Hf2 In1 K2 N3 O2 (R-3m)
functional: DFT-HSE06
magnetic moment per atom: 0.00 μB/atom

AlSi3C3N (R3m)
functional: r2SCAN+rVV10
magnetic moment per atom: 0.00 μB/atom

ordered BaZr0.5Ti0.5O3 (Fm-3m)
functional: DFT-r2SCAN
magnetic moment per atom: 0.00 μB/atom

Ag3 P1 Te4 (Pmn21)
functional: DFT-HSE06
magnetic moment per atom: 0.00 μB/atom

I1 Nb1 Te1 (R3m)
functional: r2SCAN+rVV10
magnetic moment per atom: 0.00 μB/atom

CuAu-type In0.5Ga0.5P
functional: r2SCAN+rVV10
magnetic moment per atom: 0.00 μB/atom

C4 N1 Nb5 (P-6m2)
functional: DFT-r2SCAN
magnetic moment per atom: 0.00 μB/atom

In1 Li1 Ni1 Zr1 (F-43m)
functional: DFT-HSE06
magnetic moment per atom: 0.00 μB/atom

Bi2 Ni1 O6 Ti1 (R3)
functional: r2SCAN+U
magnetic moment per atom: 0.00 μB/atom

Pb4 Sb3 (R-3m)
functional: rev-vdW-DF2
magnetic moment per atom: 0.00 μB/atom

I1 La4 Se4 (I4/m)
functional: DFT-r2SCAN
magnetic moment per atom: 0.00 μB/atom

Si6 Ta2 W1 (I4/mmm)
functional: r2SCAN+rVV10
magnetic moment per atom: 0.00 μB/atom